First-principles data

CoS (space group #186)
functional: r2SCAN
magnetic moment per atom: 0.00 Bohr magnetons per atom

Cr6Ge3Sb2SiTi6 (space group #11)
functional: r2SCAN
atomic volume: 16.1 Å³/atom